At the r2SCAN+rVV10//rev-vdW-DF2 level, the reaction Ru(dmbd)(CO)2* → Ru(CO)2* + dmbd* on Ru(0001) (dmbd: 2,3-dimethylbutadiene) (remark: this method puts whole depositions too far uphill) shows a ΔE of reaction with adsorbates at infinite separation of -0.37 eV.